Computed values

With optB88-vdW//rev-vdW-DF2, we obtain for CH2C(O)CHC(CH2)O(ads) → CH2C(O)CHC(CH)O(ads) + H(ads) on the Mo(111) surface (remark: not checked against measurements) a reaction energy with each species adsorbed separately of 0.04 eV.

Calculations on CCHCCHCHO(ads) → CCHCCHCO(ads) + H(ads) on the Ru(0001) surface with RPBE//rev-vdW-DF2 (remark: not checked against measurements) yield a reaction energy with each species adsorbed separately of -0.28 eV.